Simulation summary

Task: estimate the DFT (PBEsol) result for the (100) surface of Li2EuGeS4 [I-42m] (6.5 Å film).
Answer: γ_surf 0.4 J m-2

Task: estimate the r²SCAN+SOC result for the (010) SnAg₅Au₆ surface [C2/m, #12] (13.1-Å-thick slab) (remark: doubtful: it includes the strain energy of another functional's geometry).
Answer: γ_surf 1.0 J m-2